Crystal & Space group & System & Theory & Remark & Result & lab value \\
\hline
D0a TaNi3 & - & (100) facet, 6.4 Å film & DFT-LDA & - & density of states within about 0.2 eV of the Fermi energy 0.460 states/eV per atom & - \\
trigonal ordered W0.5Mo0.5SeTe & P3m1 & Sb substituting for W (Sb_W), under +2.25% of biaxial strain in the (0001) plane, 1 in 4 & PET-OMAD-S (machine-learned potential) & doubtful: it includes the strain energy of another functional's geometry & substitution energy 2.85 eV & - \\
ZrTiO4 & P21/m & (010) surface, 5.4 Å film & PET-OMat-S (machine-learned potential) & - & γ_surf 0.87 J/m2 & - \\
hexagonal TaNb2N3 & P-6m2 & vanadium substituting for Ta, 1 in 4 & DFT (PBEsol) & - & density of states within about 0.4 eV of the Fermi energy 0.122 states/eV per atom & - \\
rock-salt lead telluride & Fm-3m & In substituting for Pb (In_Pb), 1 in 16 & r2SCAN meta-GGA & doubtful & net μ_spin per cell 0.472 μ_B; maximum spin magnetic moment on a single atom 0.095 μ_B & - \\
copper & - & (111) facet, 10.3 Å film & r2SCAN meta-GGA & - & γ_surf 1.59 J/m2 & Cu (Fm-3m): mean surface energy 1.65 J/m² (solid-vapor) \\
Hf6S10TeSe & - & freestanding sheet & r2SCAN meta-GGA & - & E_vac − E_CBM 5.00 eV & - \\
trigonal ordered Ga0.625Al0.375Se0.75S0.25 & P3m1 & neutral Al vacancy defect (Vac_Al) (site 2 of 3), 48-atom cell & PBE+D3(BJ) & doubtful: the moment doesn't fit the electron count, so bands are partly filled on this k-mesh & net μ_spin per cell 0.625 μ_B; maximum spin magnetic moment on a single atom 0.029 μ_B & - \\
Hf2GeSiO8 & I-4m2 & neutral O vacancy (next to 1 Ge), 36-atom cell, from the pure elements & MACE-MPA-0+D3(BJ) (machine-learned potential) & - & defect formation enthalpy ΔHf 3.96 eV & - \\
monoclinic ordered HfGe0.5Si1.5N4 & Pm & - & mBJ & - & average electron effective mass 0.83 m_e & - \\
MgCr2S4 & Fd-3m & Pd substituting for Cr, 12.5% Pd & vdW-DF-C09 & - & net μ_spin per cell 20.09 μ_B; maximum spin magnetic moment on a single atom 2.894 μ_B & - \\
monoclinic MoRuNi & C2/m & (100) facet, 9.3 Å film & DFT (PBEsol) & - & WF 4.53 eV & - \\
CuAu-type LiBi & - & - & DFT (PBE) & doubtful: it includes the strain energy of another functional's geometry & formation energy per atom -0.37 eV/atom & - \\
monoclinic Pt3Ni5Si8 & Pm & Fe substituting for Ni (Fe_Ni) (site 5 of 5), 1 in 10 & DFT (PBE) & - & substitution energy -0.12 eV & - \\
CrB-type nickel monoboride & - & (001) facet, 4.5 Å film & DFT (PBE) & - & WF 5.22 eV & - \\
half-Heusler LuNiSb & - & (110) facet, 4.4 Å film & optB88-vdW & - & theoretical minimum direct band gap 0.145 eV & - \\